Simulation summary

formula	symmetry	method	ΔE_f [eV per atom]
Pd4AlGe	No. 26	r2SCAN	-0.7
B3N3Cl6	R3	r2SCAN+rVV10	-0.7